Calculated properties

rhombohedral MoS2, sheet, 4 layers thick / LDA / theoretical minimum vertical band gap: 1.592 eV